formula  space group  method  remark  result
tetragonal Co4LaSn6  I-42m  r2SCAN  -  average QTAIM charge of La 1.40 e; average QTAIM charge of Co -0.42 e; average QTAIM charge of Sn 0.04 e
CuPt2RhO6  Cmmm  r2SCAN  metallic, and in good metals electrons carry most of the heat  Pugh's ratio B/G 4.50; longitudinal elastic wave velocity (v_l) 5.29 km/s; shear wave velocity 2.19 km/s; mean sound velocity v_m 2.48 km/s; Debye temperature T_D 331 K; minimal lattice thermal conductivity (k_min) 1.1 W m-1 K-1
tetragonal F5ORb2TlV  I4mm  r²SCAN+U shifted to the HSE06 gap  -  long-wavelength refractive index 1.63; electronic dielectric constant 2.67; RI at 589 nm 1.66; long-wavelength birefringence 0.132; optical birefringence at 589 nm 0.143; Abbe number (ν_d) 41
LaPdCuSi2  I-4m2  r2SCAN  -  stiffness coefficient c11 204 GPa; stiffness coefficient c12 64.9 GPa; stiffness coefficient c13 90.2 GPa; stiffness coefficient c33 193 GPa; stiffness coefficient c44 77.9 GPa; stiffness coefficient c66 56.9 GPa
monoclinic BC9F5KN3  P2_1/c  r2SCAN  -  C–N nearest-neighbor distance 1.15 Å; C–F nearest-neighbor distance 1.33 Å; minimum C–C interatomic distance 1.38 Å; B–C nearest-neighbor distance 1.59 Å; K–N nearest-neighbor distance 2.85 Å
monoclinic Lu2O5Si  P2_1/c  r2SCAN  -  electron effective mass m* 0.49 mₑ
Cd3O2F2  P21/c  r2SCAN  -  bandgap (r2SCAN, SOC not included) 1.35 eV
LaNi2Al  Pmma  r2SCAN  -  computed energy gap 0.00 eV
trigonal CaCoO6Ru  P312  r²SCAN+U shifted to the HSE06 gap  -  n(E ⊥ c) at 589 nm 3.77; refractive index along the c axis at 589 nm 1.94
Gd2H2ICl3  P3m1  r²SCAN+rVV10  -  mean Bader atomic volume of gadolinium 15.7 Å^3; mean Bader atomic volume of hydrogen 7.4 Å^3; mean Bader atomic volume of iodine 39.1 Å^3; mean Bader atomic volume of chlorine 29.4 Å^3
rhombohedral Ga2Sc2Te  R-3m  r2SCAN  -  lightness (L*) 76; color coordinate a* -5; b* value 7; chroma (C*_ab) 9
Sc2Al  P63/mmc  r2SCAN  -  λ at the reflectance dip 460 nm; reflectance at the dip minimum 41 %